| Crystal | Symmetry | Method | Energy of formation [eV per atom] |
|---|---|---|---|
| Ga1 Mg1 Ti1 | P63/mmc, #194 | DFT (LDA) | -0.21 |